{"formula": "YIn3Se4", "sg": "R-3m, no. 166", "xc": "r²SCAN+rVV10", "shear modulus [GPa]": 21.7, "tensile modulus [GPa]": 56.1, "Poisson's ratio": 0.29, "ρ [g cm⁻³]": 5.76, "bulk modulus (K) [GPa]": 45.0, "elastic anisotropy (universal index)": 0.55}